## radium lanthanum bismuth oxide (Ra2LaBiO6) (Fm-3m)
DFT (r2SCAN) results
ΔH_f: -2.54 eV atom⁻¹